First-principles data

YMgGa in P-62m, (10-10) surface, ending in YMgGa over Mg by r²SCAN -> WF 3.49 eV
rutile SnO2 in P42/mnm, fluorine replacing oxygen next to nitrogen replacing oxygen (F_O–N_O) by r²SCAN (remark: F_O–N_O(+5) may not be converged; the host may rearrange around F_O–N_O(+5)) -> (+5/+1) transition level above the valence band -0.49 eV
β-Si3N4 in P63/m, silicon self-interstitial (Si_i), defect formation energy minimized over growth conditions by r2SCAN with HSE06 band edges (remark: further charges may be stable) -> formation energy at the VBM for charge state -2 15.63 eV, formation energy at the VBM for charge state -3 20.98 eV, formation energy at the VBM for charge state -4 26.53 eV
3R-MoSeS in R3m, self-trapped hole by r2SCAN+rVV10 (remark: no self-trapped carrier was found) -> polaron binding energy 0.00 eV